Compound; Space group; Functional; E_f [eV atom⁻¹]
tetragonal CaCuO2; No. 141; r2SCAN+U; -2.00